Simulation summary

1. SeZn, titanium on the zinc site, with the pure elements as reservoirs: HSE06 hybrid DFT (remark: a hybrid suits this metal reservoir poorly; not checked against measurements) midgap formation energy -0.30 eV, q minimizing the formation energy E_f(q) at EF = Eg/2 above the VBM 1 e, charge-state +2 formation energy (EF at the VB maximum) -1.82 eV, charge-state +1 formation energy (EF at the VB maximum) -1.51 eV, charge-state 0 formation energy (EF at the VB maximum) -0.13 eV
2. nitrogen-doped t-ZrO2 (P42/nmc), anion-site dopant fraction 3.12%, compensating oxygen-vacancy fraction 1.56% of O sites, clamped to the polar phase's (111) plane at -2% biaxial strain, in its own lowest orientation, Zr32O61N2 cell: DFT-LDA (remark: not checked against measurements) average ion-clamped dielectric constant ε∞ 5.72
3. aqueous cleavage of the B-O bond of B(OH)2-OPO(OH)2 (a cluster model of borophosphosilicate glass) by water (helped by H3PO4), 3 further explicit waters, etchant at 1 mol/L, associative path: ωB97M-V/SMD//B3LYP-D4 (remark: this method missed its lab check) electronic energy of the reactant complex relative to the isolated reactants -62.4 kJ mol⁻¹, electronic energy of the first saddle point (B–O bond formation) measured from the separated reactants -49.0 kJ mol⁻¹, ΔEel (separated reactants → INT1 adduct) -77.8 kJ mol⁻¹, second-step (H transfer) transition-state electronic energy relative to the reactants at infinite separation -63.6 kJ mol⁻¹, electronic energy of the second intermediate (adduct) relative to the isolated reactants -62.6 kJ mol⁻¹, electronic energy of the boron–oxygen bond cleavage transition state (TS3) referenced to the infinitely separated reactants -48.7 kJ mol⁻¹
4. loss of one H atom from adsorbed (CH3)3CN to the Mo(321) surface, leaving CH3C(CH2)(CH3)N* and H*: harmonic transition-state theory on optB88-vdW//rev-vdW-DF2 (remark: the same calculation in rev-vdW-DF2 missed its lab check on barriers) log10 of the forward rate constant in s⁻¹ at 200 °C 4.4, log10 of the forward rate constant in s⁻¹ at 300 °C 5.7, log10 of the forward rate constant in s⁻¹ at 400 °C 6.6, log10 of the backward rate constant in site⁻¹ s⁻¹ at 300 °C and unit coverages -0.2
5. the reaction CoH(PF3)* → Co(PF3)* + H* on Co/Si-terminated CoSi(100): harmonic transition-state theory on optB88-vdW//rev-vdW-DF2 (remark: the same calculation in rev-vdW-DF2 missed its lab check on barriers) log10 of the forward rate constant in s⁻¹ at 200 °C 8.5, log10 of the forward rate constant in s⁻¹ at 300 °C 9.3, log10 of the forward rate constant in s⁻¹ at 400 °C 10.0, log10 of the backward rate constant in site⁻¹ s⁻¹ at 300 °C and unit coverages 13.1
6. α-cristobalite SiO2(101) with single silanols (one OH per surface Si) at 4.9 per nm², reaction O-AlMe(OiPr)* + H2O → O-Al(OH)(OiPr)* + CH4 (co-reactant's ligand exchange; following O-H* + AlMe2(OiPr) → O-AlMe(OiPr)* + CH4; the grafted Al is bonded to one O and one OH of the surface), 1.63 nm² cell: transition-state theory on r2SCAN+rVV10 (remark: this method missed its lab check on barriers; a lower path may exist) log10 of the gas-surface reaction rate in s⁻¹ per free site at a reactant gas pressure of 1 Torr and 200 °C -0.9, log10 of the gas-surface reaction rate in s⁻¹ per free site at a reactant gas pressure of 1 Torr and 300 °C -0.4, log10 of the gas-surface reaction rate in s⁻¹ per free site at a reactant gas pressure of 1 Torr and 400 °C 0.0, log10 of the surface reaction rate constant in s⁻¹, starting from the adsorbed state, at 100 °C -2.2, log10 of the surface reaction rate constant in s⁻¹, starting from the adsorbed state, at 200 °C 1.1, log10 of the surface reaction rate constant in s⁻¹, starting from the adsorbed state, at 300 °C 3.2
7. gas-phase reaction InEt2(hmds) + NH3 → InEt(NH2)(hmds) + C2H6, hmds: bis(trimethylsilyl)amido: r2SCAN-D4//PBE0-D3(BJ) (remark: not checked against measurements) 298 K reaction enthalpy -40.4 kJ mol⁻¹
8. baddeleyite (O2Zr), complex formed by a zirconium vacancy and chlorine on the oxygen site, in its lowest form at each charge: r2SCAN meta-GGA (remark: its two charges lie on unlike sites or axes; not checked against measurements) (-/3-) charge transition level above the VBM 1.24 eV, pressure coefficient of the (-1/-3) transition level relative to the valence band maximum 28 meV/GPa, pressure derivative of the (-1/-3) level depth below the conduction-band minimum -27 meV/GPa
9. c-In2O3, complex formed by magnesium on the indium site and fluorine on the oxygen site, charge 0, on the In site with 6 O at 2.18 Å: r2SCAN meta-GGA mean Bader charge on 2 O atoms at 2.2 Å from the defect centre -1.33 e, Bader partial charge q on one oxygen atom lying 2.4 Å from the defect center -1.33 e, Bader partial charge q on one oxygen atom lying 2.5 Å from the defect center -1.33 e, mean Bader charge on 2 In atoms at 2.8 Å from the defect centre 1.93 e, Bader partial charge q on one indium atom lying 3.1 Å from the defect center 1.94 e, Bader partial charge q on one oxygen atom lying 3.1 Å from the defect center -1.34 e
10. Ru vacancy in amorphous Ru80P20, mean over sites: r2SCAN meta-GGA (remark: not checked against measurements; a learned potential made the glass; sites were chosen for an easy hop of the host's atom) vacancy hopping barrier through exchange with a neighbouring Ru atom 0.98 eV
11. (0001) surface of β-Si3N4 terminated by NH2 (6.0 nm⁻²) and NH (6.0 nm⁻²), etch step (*N)2TiF2 + H2O(g) → (*N)TiF2(OH) + *NH (H2O breaking the Ti-N back bond; once the site has reacted with 1 HF; Ti in place of the reacting Si atom; the site also has a dative bond to *NH2), 1.50 nm² cell: HSE06-D3(BJ)//r2SCAN+rVV10 computed gap between the highest occupied and lowest unoccupied levels of the thin slab before reaction, including surface states 3.66 eV, vacuum-aligned HOMO level of the starting slab -5.26 eV, vacuum-aligned LUMO level of the starting slab -1.59 eV, computed electronic band gap of the thin slab in the transition structure, with surface states included 3.44 eV, computed thin-slab energy gap with the products still on the surface, taking surface states into account 3.65 eV
12. the aqueous cleavage of the Si-O bond of Si(OH)3-OCH3 (a cluster model of deposited SiO2) by F⁻, 3 further explicit waters, etchant at 1 mol/L, associative path: DLPNO-CCSD(T)/CBS//B3LYP-D4 plus ωB97M-V/SMD solvation (remark: this method missed its lab check; the change with temperature is unreliable) log10 k (Eyring, per bond, k in s⁻¹, 80 °C, 1 M etchant) 0.0
13. ruthenium deposition on Ru(0001) by thermal ALD cycles of a CpRu(CO)2(CH2CH3) dose, exposure to O2 and a final NH3 step, doses: 10 Pa for 2 s then 100 Pa for 10 s then 100 Pa for 10 s, with 5 s purges: a mean-field microkinetic model on optB88-vdW//rev-vdW-DF2 (worse than guessing on published processes) (remark: this model missed its lab check; the model has no sink for the precursor's carbon, so any that stays limits growth; no sign that the precursor is stable) ALD window upper limit (scan range 50–400 °C) 400 °C
14. Li and Y co-doped wurtzite ZnO (16.7% and 16.7% of cation sites, respectively), stress-free, one quasi-random Zn32Li8Y8O48 cell: DFT-LDA (remark: not checked against measurements) cell parameter a 3.289 Å, c lattice parameter 5.022 Å
15. N on O's site in amorphous In-Ga-Zn oxide (In:Ga:Zn = 2:3:1), at an O site originally bonded to Ga at 1.95 Å, Ga at 2.12 Å, In at 2.13 Å, In at 2.30 Å: HSE06 hybrid DFT (remark: a learned potential made the glass; not checked against measurements, and a related check on crystals missed; one site in one model) reaction energy for filling the oxygen vacancy with ½N2 (charge state 0 → -1, Fermi level at the CBM, negative if favorable) -0.31 eV, reaction energy for filling the oxygen vacancy with ½N2 (charge state +2 → -1, Fermi level at the CBM, negative if favorable) -0.63 eV
16. aqueous-phase Hf–O bond breaking by the HF2⁻ anion in hafnium silicate modeled by the Hf(OH)3-OSi(OH)3 cluster, 3 further explicit waters, etchant at 1 mol/L, a path on which the metal first binds the new group: r2SCAN-D4/SMD//B3LYP-D4 (remark: this method missed its lab check; includes the metal's uptake of water; the metal may hold too few waters; forms with a further bridge, which can be much lower, were left out) Gibbs free energy of the reactant complex relative to the separated reactants at 25 °C -68.0 kJ mol⁻¹, activation free energy from the separated reactants to the first transition state (Hf–F bond formation) at 25 °C -36.1 kJ mol⁻¹, free energy of intermediate 1 (bond not yet cleaved, new ligand other than water bound to the metal) at 25 °C with respect to the separated reactants -105.4 kJ mol⁻¹, Gibbs free energy change ΔG on going from the separated reactants to the second TS (Hf–F bond formation) at 25 °C -52.3 kJ mol⁻¹, ΔG(separated reactants → Int2) at 25 °C, with the bond still intact and a new ligand other than water on the metal -123.5 kJ mol⁻¹, G(TS3, 2 H transfers) − ΣG(isolated reactants) at 25 °C -91.9 kJ mol⁻¹
17. F-covered RuAl(110) (4.0 F/nm² on the terrace), etch step *AlF + *F → AlF2(g) (the Al is an adatom, and takes F from the terrace), 1.00 nm² cell: r2SCAN+rVV10 (remark: not checked against measurements; a higher saddle may lie on the way; its electronic state is in doubt; r2SCAN+rVV10's magnetism here may be an artefact) reverse activation energy from the adsorbed products 0.58 eV
18. amorphous InGaO_x (In/Ga = 1/2), Ga atom (bonded to 4 O at 1.80 to 1.93 Å), defect-free, quenched sample 2: r2SCAN with semicore states (remark: such values missed their lab check; a learned potential made the glass) nuclear quadrupole coupling constant C_Q of ⁷¹Ga 25.4 MHz
19. reaction Ir(MeCp)(chd)* → Ir(chd)* + (MeCp)* on Ir(111), chd: 1,3-cyclohexadiene: harmonic transition-state theory on RPBE//rev-vdW-DF2 (remark: the path may rise further; only an estimate, as no saddle converged; the reactant is unbound in this method, so this means little) log10 of the forward rate constant in s⁻¹ at 200 °C 2.3, log10 of the forward rate constant in s⁻¹ at 300 °C 4.0, log10 of the forward rate constant in s⁻¹ at 400 °C 5.2
20. Si vacancy near the SiO2/Si(001) interface (model 3), 4.8 Å into the Si from interface 2, at a site bonded to 4 Si: r2SCAN meta-GGA (remark: one site in one model; one charge is only metastable; a nearby site is lower; a lower state of another sort isn't counted; the defect moves or rebonds away from this site; the carrier is trapped on other atoms nearby; not converged with the cell's size; the same calculation in HSE06 missed its lab check) energy of the -1/-2 charge transition level above the valence-band maximum of silicon 1.07 eV
21. amorphous InGaZnO4 (cooled at 3 K/ps), O atom (bonded to 2 In and 1 Ga; 3.78 Å from the defect) at interstitial H (charge -1; as H on metal; nearest metals Ga at 1.7 Å, Zn at 1.8 Å, Ga at 2.5 Å, In at 2.9 Å and In at 3.2 Å): LAK on r2SCAN geometries (remark: such values missed their lab check; a learned potential made the glass; usually not the lowest form at this charge) C_Q(¹⁷O) 4.99 MHz
22. Ta(NtBu)(NEt2)3 adsorbed on amorphous Al2O3 with 7.2 OH per nm², coverage 0.45 per nm², intact: r2SCAN+rVV10 (remark: one small patch, and a learned potential made the glass; the surface is metastable, as it has a lower form; at best metastable, as a reacted form is lower in r2SCAN+rVV10) total Bader charge summed over the adsorbate atoms, net of nuclear charge 0.05 e, adsorption-induced vacuum level shift -0.02 eV
23. gaseous Co(NH2)2(CO)3: ωB97X-D3(BJ) dipole moment μ 2.41 D
24. Ir(CH3)(CO)3 + H → Ir(CO)3 + CH4 reaction with all species adsorbed on Al/Ir-terminated IrAl(110): harmonic transition-state theory on rev-vdW-DF2 (remark: this method missed its lab check on barriers) lg(kf/s⁻¹) at 200 °C, site-normalised, unit coverages 2.3, lg(kf/s⁻¹) at 300 °C, site-normalised, unit coverages 4.2, lg(kf/s⁻¹) at 400 °C, site-normalised, unit coverages 5.5, log10 of the backward rate constant in site⁻¹ s⁻¹ at 300 °C and unit coverages 1.5
25. LiPt7 in Fm-3m, no. 225, r2SCAN structure: LAK ρ₀λ product (constant mean free path approximation) 5.48 ×10⁻¹⁶ Ω m²
26. gas-phase reaction NiF2 → NiF + F: ωB97M(2)//PBE0-D3(BJ) (remark: the program warned about an electronic state) bond dissociation enthalpy, ΔH_298 470.3 kJ mol⁻¹
27. an isolated pair of neutral B and Se atoms, lowest electronic state found, head-on collision, by centre-of-mass energy: scalar-relativistic CCSD(T) (remark: not checked against measurements) minimum approach distance at an energy of 1000 eV 0.3527 Å, minimum approach distance at an energy of 3000 eV 0.2111 Å
28. loss of one H atom from adsorbed CH2CH2OH to the Cu(111) surface, leaving CH2CHOH* and H*: optB88-vdW//rev-vdW-DF2 (remark: the same calculation in rev-vdW-DF2 missed its lab check) forward activation barrier from the adsorbed reactant 1.02 eV
29. a 4-atom Sn cluster on Ta(110), unreacted with the surface: r2SCAN+rVV10 (remark: this method missed its lab check) energy of the heaped or upright form less the flat-lying form 1.29 eV
30. Si(001)–Si3N4 interface, Si atom (bonded to 4 Si at 2.36 to 2.51 Å; 4.2 Å from the defect's centre; 8.1 Å into the Si from the interface) at interstitial H (charge -1; 8.1 Å into the Si from the interface) in a stack: HSE06 ΔSCF (remark: atoms' shifts narrowly missed their lab check; one small model of the interface; the frozen core made Si's shifts 12% too large in test molecules) Si 2p core-level binding-energy shift ΔEB from the average peak position inside the pristine silicon -0.75 eV
31. Si–O bond-breaking step in the wet etching of SiO2 (modeled by the Si(OH)2F-OSiH3 cluster) by aqueous HO2⁻ with retention of the etchant's O–O bond, 3 further explicit waters, etchant at 1 mol/L, associative path: ωB97M-V/SMD//B3LYP-D4 (remark: this method missed its lab check; the change with temperature is unreliable) ΔG‡ at 80 °C (maximum rise in G from the reactants or any prior minimum) 68.0 kJ mol⁻¹, log10 k (Eyring, per bond, k in s⁻¹, 80 °C, 1 M etchant) 2.8
32. surface reaction Nb(CH3)2Cl2_ads → Nb(CH3)Cl2_ads + CH3_ads on NbSi2(10-12), Si termination: harmonic transition-state theory on r2SCAN+rVV10//rev-vdW-DF2 (remark: the same calculation in rev-vdW-DF2 missed its lab check on barriers; the surface itself rearranges; only an estimate, as no saddle converged) log10 of the forward rate constant in s⁻¹ at 200 °C 12.5, log10 of the forward rate constant in s⁻¹ at 300 °C 12.6, log10 of the forward rate constant in s⁻¹ at 400 °C 12.6, log10 of the backward rate constant in site⁻¹ s⁻¹ at 300 °C and unit coverages 0.2